First-principles data

monoclinic (P21/c) HfO2 with Ga on 12.5% of the cation sites and Nb on 12.5% of the cation sites, stress-free, one quasi-random Hf24Ga4Nb4O64 cell; HSE06 (remark: not checked against measurements); computed energy band gap (counting any defect levels) 4.6 eV